Calculated properties

Sn on Ga's site with added F near the interface of amorphous Al2O3 on amorphous InGaZnO4, 0.6 Å into the amorphous InGaZnO4 from interface 1 by HSE06 (remark: one site in one model; not checked against measurements) => binding energy relative to interstitial F 6.3 Å into amorphous InGaZnO4, bound positive, midgap Fermi level of amorphous InGaZnO4 -1.03 eV